| crystal | symmetry | case | functional | remark | calculated Eg [eV] | measured |
|---|---|---|---|---|---|---|
| orthorhombic ordered K₀.₅Rb₀.₅AgO₂ | Amm2 | P = 10 GPa | LAK | - | 1.06 | - |
| BaIrGe | P4/nmm | -1.5% biaxial strain in the (001) plane | PBEsol | - | 0.00 | - |
| tetragonal Ga₂CO | P4̄m2 | lattice fixed to that of Al₂CO | HSE06 | - | 2.00 | - |
| monoclinic Li₂CS₃ | P2₁/m | - | HSE06+D3(BJ) | - | 2.23 | - |
| orthorhombic V-Cr compound V₅Cr | Cmmm | - | HSE06 | doubtful: it relaxed to a cell whose proportions differ from the given one's by over 8% | 0.00 | - |
| orthorhombic PdTl₂Cl₃Br | Amm2 | +1.6% uniaxial deformation along [001] | DSH+SOC | - | 3.29 | - |
| rhombohedral potassium lanthanum thallium iodide (K₂LaTlI₆) | R3 | lattice fixed to that of K₂YTlI₆ | HISS | - | 4.14 | - |
| tetragonal PtTl₂IBr₅ | I4mm | - | DD-r2SCANH | - | 2.08 | - |
| ilmenite-type magnesium metastannate | R3̄ | - | r2SCAN+D3(BJ) | - | 3.54 | MgSnO3 (phase not stated): optical gap 3.38 eV (film, direct allowed, spray-deposited from 1:1 Mg:Sn solution, annealed at 500 C, Tauc plot) |
| rhombohedral Ga₅In₂P₃As₄ | R3m | - | PBEsol | - | 0.49 | - |
| tetragonal Mg-Pd-In compound Mg₄Pd₃In | P4/mmm | - | LDA | - | 0.00 | - |
| 2H-tungsten diselenide | - | +2.25% biaxial strain in (0001), no Poisson relaxation | r2SCANh | - | 1.36 | WSe2 (P63/mmc): band gap 1.2 eV (n-type) |
| tetragonal osmium dioxide (OsO₂) | P4₂/mnm | under +1.8% shear between [110] and [001] | r2SCAN+SOC | - | 0.00 | - |
| cubic Mg-Lu-Sc-In compound MgLuScIn | F4̄3m | - | r2SCAN+rVV10 | - | 0.00 | - |
| trigonal V₃Ti₃C₄Si₂ | P3m1 | - | HSE06 | - | 0.00 | - |
| tetragonal ordered BaS₀.₅Te₀.₅ | P4/mmm | - | r2SCAN | - | 2.14 | - |
| monoclinic potassium calcium tin sulfide (K₂CaSn₂S₄) | C2/m | - | r2SCAN0+SOC | - | 2.33 | - |
| tetragonal NbCrBa₂SO₅ | I4mm | - | HSE06 | not the ground state | 2.41 | - |
| monoclinic sodium aluminum selenide (NaAlSe₂) | C2/c | biaxially strained by -0.8% in the (001) plane | PBEsol | - | 2.49 | - |
| Mg2Zn3S4Se | Imm2 | - | DD-r2SCANH | - | 4.13 | - |
| rhombohedral InGeSb₂ | R3̄m | lattice fixed to that of InSnSb₂ | HISS | - | 0.00 | - |
| monoclinic zinc platinum silicide (ZnPt₂Si₂) | C2/m | - | HSE06 | - | 0.00 | - |
| 3R-tungsten disulfide | R3m | biaxially strained by +3% in the (0001) plane | LDA | - | 0.50 | unstrained WS2 (3R, R3m): optical gap 2.07 eV |
| tetragonal V-Cr-Fe compound V₄CrFe | P4/mmm | biaxially strained by -1% in the (001) plane | HSE06 | - | 0.00 | - |